DFT-r2SCAN run on hexagonal Ni3In, platinum-on-indium substitution, 1 in 6 finished: electronic density of states near the Fermi level (within about 0.4 eV) = 0.941 states/eV per atom, spin polarization near the Fermi level = -47.56 %, maximum atom-resolved spin moment = 0.425 μB
r2SCAN+D3(BJ) run on Hf4ZrSSe9 (P3m1), neutral Hf vacancy (site 1 of 4), 45-atom cell finished: avg. 1NN radial relaxation around the defect (+ outward, − inward) = -0.124 angstrom, largest atomic shift in the host crystal = 0.147 angstrom
DFT-PBEsol run on Ba3Au4Cu2 (C2/m) finished: elastic Debye temperature θD = 167.9 K
DFT-r2SCAN run on L12 VPt3, arsenic-on-vanadium substitution, 25% As finished: unit-cell parameter a = 3.920 angstrom, avg. dopant–NN distance (12 neighbors) = 2.804 angstrom, volume change per atom = 1.482 %
r2SCAN+D3(BJ) run on Hf3Ti2S2Se8 (C2/m), sheet, 2 layers finished: average nearest-neighbour interatomic distance = 2.548 angstrom, thickness t measured between outermost atomic centres = 9.314 angstrom, average interlayer spacing = 6.111 angstrom
SevenNet-0 (machine-learned potential) run on MgCdSn4O6 (Cm), neutral missing oxygen atom (next to 1 Cd, 1 Mg and 2 Sn), 36-atom cell, from the pure elements (remark: doubtful: it includes the strain energy of another functional's geometry) finished: formation energy E_f = 3.3 eV
DFT-r2SCAN run on MgVO3 (Cmcm), Ir substituting for V, 1 in 6 finished: computed largest gap near EF = 0.798 eV, computed energy separation between the highest filled and lowest empty states = 0.798 eV
WC run on La3Al2Sn2 (Immm), (100) surface, 11.0 Å film finished: electronic density of states near the Fermi level (within about 0.2 eV) = 0.993 states/eV per atom
PET-OMat-S (machine-learned potential) run on Ag2CuAl2 (R-3m) finished: ΔHf = -0.1 eV per atom
DFT-HSE06 run on Ba2SrCl6 (Immm) finished: mean atomic volume = 32 A^3/atom
r2SCAN+D3(BJ) run on ordered Cd0.5Zn0.5S (Pmc21), (010) facet, 6.9 Å film finished: computed electronic band gap = 2.4 eV
vdW-DF3-opt2 run on Ta2GaC MAX phase, iridium-on-tantalum substitution, 1 in 16 finished: electronic density of states near the Fermi level (within about 0.4 eV) = 0.375 states/eV per atom
DFT-PBEsol run on quartz-type germanium dioxide, (10-11) facet, 6.9 Å film finished: computed electronic band gap = 1.7 eV; vs experimental value: bulk GeO2 (hexagonal, quartz type, P3121): band gap = 6.6 eV
DFT-PBEsol run on Ir2CoZn (I-4m2), (100) facet, 5.5 Å film finished: workfunction = 5.3 eV
DFT-HSE06 run on CoFCl, neutral Co vacancy in a sheet, 36-atom cell finished: M_tot per cell = 35 μB, maximum atom-resolved spin moment = 2.772 μB
r2SCAN+SOC run on HfNb2CN2 (I4mm), fluorine-on-carbon substitution, 1 in 5 (remark: doubtful: it includes the strain energy of another functional's geometry) finished: substitution energy E_sub = -1.3 eV
DFT-r2SCAN run on MnRh5 (P4/mmm) finished: unit-cell parameter a = 2.699 angstrom, unit-cell edge length c = 11.26 angstrom
r2SCAN+SOC run on Ga5AlAs3Sb3 (P3m1), neutral arsenic antisite on the gallium site (site 3 of 5), 48-atom cell, from the pure elements (remark: doubtful: it includes the strain energy of another functional's geometry) finished: formation energy E_f = 1.8 eV
DFT-PBEsol run on Cs3CdCl5 (I4/mcm), Ga substituting for Cd, 1 in 4 finished: substitution energy E_sub = 1.1 eV
MACE-MPA-0 (machine-learned potential) run on SrAlInGe2O8 (P3) (remark: doubtful: the cell and its end members may not have kept one structure) finished: formation energy referenced to the P-3 phases of SrAl2Ge2O8 and SrIn2Ge2O8 = 29.30 meV/atom
r2SCAN+rVV10 run on HfNiAuAl (P-3m1), (10-10) surface, 3.7 Å film finished: electronic density of states near the Fermi level (within about 0.2 eV) = 0.741 states/eV per atom
DFT-HSE06 run on Pd3Ni3In14 (R3m), Pb substituting for In (next to 4 In and 3 Ni), 1 in 28 (remark: doubtful: the k-mesh, or the interpolation on it, may be too coarse) finished: electronic density of states near the Fermi level (within about 0.4 eV) = 0.187 states/eV per atom
DFT-HSE06 run on Pt5Zn2Al (Pbam) finished: electronic density of states near the Fermi level (within about 0.4 eV) = 0.276 states/eV per atom
SOGGA run on MoPd4 (R-3m) finished: electronic density of states near the Fermi level (within about 0.4 eV) = 1.189 states/eV per atom
MACE-MPA-0 (machine-learned potential) run on VMo2CrN4 (P3m1) finished: lowest zone-center optical phonon frequency (negative if imaginary) = 110.5 cm^-1
DFT-r2SCAN run on NbTi5C6 (P2/m), neutral Nb-on-Ti antisite (site 2 of 3), 24-atom cell finished: avg. 1NN radial relaxation around the defect (+ outward, − inward) = 0.019 angstrom, largest atomic shift in the host crystal = 0.022 angstrom
AM05 run on Zr2AuAl2 (P4/mbm), platinum-on-gold substitution, 1 in 8 (remark: doubtful: it includes the strain energy of another functional's geometry) finished: substitution energy E_sub = -0.9 eV
DFT (LDA) run on manganese disulfide (P63mc), 2D sheet, 1 layer finished: electronic density of states near the Fermi level (within about 0.2 eV) = 0.454 states/eV per atom, spin polarization near the Fermi level = -27.02 %, maximum atom-resolved spin moment = 2.582 μB
DFT (LDA) run on BaZnIn6 (P4/mmm) finished: electronic density of states near the Fermi level (within about 0.4 eV) = 0.317 states/eV per atom
DFT-r2SCAN run on Sr2ScRuO6 (R-3), neutral ruthenium antisite on the strontium site, 30-atom cell (remark: not the ground state) finished: computed largest gap near EF = 0.208 eV, computed energy separation between the highest filled and lowest empty states = 0.000 eV
DFT-HSE06 run on MgCu2SiSTe3 (Cm) finished: hole effective mass (harmonic mean over directions) = 0.359 m₀
DFT-PBEsol run on MgPd4Ag4 (I4/mmm) finished: computed electronic band gap = 0.0 eV